Simulation summary

SiO₂(101) (α-cristobalite, single SiOH: 4.9 nm⁻²), Al atom (bonded to 2 C and 2 Cl) of intact adsorbed [AlMe2Cl]2, coverage 0.61 per nm² / HSE06 ΔSCF on r2SCAN+rVV10 geometries (remark: not checked against measurements; partly dissociated, with a bond stretched by over 18%) / core-level Al 2p3/2 binding-energy shift (relative to Al bonded to 2 C and 2 Cl in gaseous [AlMe2Cl]2): -0.84 eV